Formula  Symmetry  System  Functional  Anisotropic Eliashberg Tc (r2SCAN, with any spin-orbit correction) [K]
hexagonal TbPd₂Cu₃  P6/mmm  -  anisotropic Eliashberg theory in r²SCAN  0.0
tetragonal ScZr₄N₅  I4/m  -  anisotropic Eliashberg theory in r²SCAN  8.2
orthorhombic Sr₂CaRh  Cmcm  -  anisotropic Eliashberg theory in r²SCAN  0.0
orthorhombic Sr₂CuGeSi₂  Pmm2  spin-orbit: if heavy  anisotropic Eliashberg theory in r²SCAN  0.3
Ti6C3O2  C2/m  -  anisotropic Eliashberg theory in r²SCAN  0.0
tetragonal ZrPd₂Cu  I4/mmm  -  anisotropic Eliashberg theory in r²SCAN  0.0
Sc2TiN3  P-3m1  spin-orbit: if heavy  anisotropic Eliashberg theory in r²SCAN  0.4
Sc6Ru5  Immm  -  anisotropic Eliashberg theory in r²SCAN  0.0
o-ScRuSi  -  spin-orbit: if heavy  anisotropic Eliashberg theory in r²SCAN  4.7
rhombohedral ScZrN₂  R3̄m  -  anisotropic Eliashberg theory in r²SCAN  4.1
Sc4MgZn5  P4/mmm  spin-orbit: if heavy  anisotropic Eliashberg theory in r²SCAN  0.0
hexagonal SrNi₃Ga₂  P6/mmm  -  anisotropic Eliashberg theory in r²SCAN  0.0
ZrMo2B2  P4/mbm  spin-orbit: if heavy  anisotropic Eliashberg theory in r²SCAN  0.1
Ni3S2  R32  -  anisotropic Eliashberg theory in r²SCAN  0.0
Y2Rh3In5  Cmc21  -  anisotropic Eliashberg theory in r²SCAN  0.8
orthorhombic Nb₃BeC  Cmcm  -  anisotropic Eliashberg theory in r²SCAN  0.2
tetragonal AgAl₈  I4/mmm  -  anisotropic Eliashberg theory in r²SCAN  0.4
tetragonal Ti₄Al₅  I4/mmm  -  anisotropic Eliashberg theory in r²SCAN  3.0
TiGaAl2  I4/mmm  -  anisotropic Eliashberg theory in r²SCAN  0.0
rhombohedral Er₂NiS  R3̄m  spin-orbit: if heavy  anisotropic Eliashberg theory in r²SCAN  2.6
Zr4BN3  R-3m  spin-orbit: if heavy  anisotropic Eliashberg theory in r²SCAN  11.5
rock-salt DySe  -  -  anisotropic Eliashberg theory in r²SCAN  5.3
La4P3Se  Cmmm  -  anisotropic Eliashberg theory in r²SCAN  0.0
cubic Mg₃Ni₂Ga  Fd3̄m  -  anisotropic Eliashberg theory in r²SCAN  0.0